First-principles data

Task: estimate the RPBE//rev-vdW-DF2 result for CH3NC(C)O* → CH3NCO* + C* on Ru(10-11).
Answer: activation barrier relative to the adsorbed reactant 0.66 eV